Crystal	Symmetry	System	Functional	Lattice mismatch strain with Ti(0001) at the best simple match [%]	Misfit strain for the best symmetry-preserving match to Ti(0001) [%]	in-plane strain for the best simple symmetry-conserving match to the titanium (0001) substrate [%]	Minimum matching area on Ti(0001) within 2% lattice mismatch [Å²]
ZrNb2AlC2	P63/mmc	substrate: Ti(0001)	DFT-r2SCAN	7.8	6.5	7.8	142